First-principles data

gaseous FeH(CO)2, name: dicarbonylhydridoiron
functional: binary-encounter-Bethe (BEB) theory on G0W0 levels//ωB97X-D3(BJ)
remark: not checked against measurements; a ground state's spin is unsure
electron-impact TICS at 8 eV: 0.0219 Å²
electron-impact TICS at 10 eV: 0.328 Å²
electron-impact TICS at 12 eV: 0.858 Å²
electron-impact TICS at 15 eV: 1.65 Å²
electron-impact TICS at 20 eV: 3.32 Å²
electron-impact TICS at 30 eV: 6.33 Å²

gaseous MoCp2Me, name: bis(cyclopentadienyl)(methyl)molybdenum
functional: binary-encounter-Bethe (BEB) theory on G0W0 levels//ωB97X-D3(BJ)
remark: not checked against measurements
electron-impact TICS at 8 eV: 0.954 Å²
electron-impact TICS at 10 eV: 2.53 Å²
electron-impact TICS at 12 eV: 4.86 Å²
electron-impact TICS at 15 eV: 9.19 Å²
electron-impact TICS at 20 eV: 16.7 Å²
electron-impact TICS at 30 eV: 27.0 Å²

gaseous Sn(SiH3), name: (silyl)tin
functional: binary-encounter-Bethe (BEB) theory on G0W0 levels//ωB97X-D3(BJ)
remark: not checked against measurements
electron-impact TICS at 8 eV: 0.225 Å²
electron-impact TICS at 10 eV: 1.23 Å²
electron-impact TICS at 12 eV: 2.28 Å²
electron-impact TICS at 15 eV: 4.17 Å²
electron-impact TICS at 20 eV: 6.83 Å²
electron-impact TICS at 30 eV: 9.55 Å²

gaseous Ir(MeCp)(CO), name: carbonyl(methylcyclopentadienyl)iridium
functional: binary-encounter-Bethe (BEB) theory on G0W0 levels//ωB97X-D3(BJ)
remark: not checked against measurements; a ground state's spin is unsure
electron-impact TICS at 8 eV: 0.228 Å²
electron-impact TICS at 10 eV: 1.31 Å²
electron-impact TICS at 12 eV: 2.91 Å²
electron-impact TICS at 15 eV: 5.51 Å²
electron-impact TICS at 20 eV: 10.8 Å²
electron-impact TICS at 30 eV: 18.2 Å²

gaseous CoCp(CO)(NMe3), name: carbonyl(cyclopentadienyl)(trimethylamine)cobalt
functional: binary-encounter-Bethe (BEB) theory on G0W0 levels//ωB97X-D3(BJ)
remark: not checked against measurements; a ground state's spin is unsure
electron-impact TICS at 8 eV: 0.368 Å²
electron-impact TICS at 10 eV: 1.36 Å²
electron-impact TICS at 12 eV: 2.52 Å²
electron-impact TICS at 15 eV: 5.13 Å²
electron-impact TICS at 20 eV: 11.3 Å²
electron-impact TICS at 30 eV: 20.8 Å²

gaseous Ru(EtCp)2, name: bis(ethylcyclopentadienyl)ruthenium
functional: binary-encounter-Bethe (BEB) theory on G0W0 levels//ωB97X-D3(BJ)
remark: not checked against measurements
electron-impact TICS at 8 eV: 0.413 Å²
electron-impact TICS at 10 eV: 2.27 Å²
electron-impact TICS at 12 eV: 4.54 Å²
electron-impact TICS at 15 eV: 9.68 Å²
electron-impact TICS at 20 eV: 19.1 Å²
electron-impact TICS at 30 eV: 32.3 Å²

gaseous Mo(CO)3(PH3), name: tricarbonyl(phosphine)molybdenum
functional: binary-encounter-Bethe (BEB) theory on G0W0 levels//ωB97X-D3(BJ)
remark: not checked against measurements
electron-impact TICS at 8 eV: 0.182 Å²
electron-impact TICS at 10 eV: 1.35 Å²
electron-impact TICS at 12 eV: 2.47 Å²
electron-impact TICS at 15 eV: 4.34 Å²
electron-impact TICS at 20 eV: 8.82 Å²
electron-impact TICS at 30 eV: 15.0 Å²

gaseous B(NMe2)2, name: bis(dimethylamido)boron
functional: binary-encounter-Bethe (BEB) theory on G0W0 levels//ωB97X-D3(BJ)
remark: not checked against measurements
electron-impact TICS at 8 eV: 0.196 Å²
electron-impact TICS at 10 eV: 0.739 Å²
electron-impact TICS at 12 eV: 1.57 Å²
electron-impact TICS at 15 eV: 3.20 Å²
electron-impact TICS at 20 eV: 7.32 Å²
electron-impact TICS at 30 eV: 13.4 Å²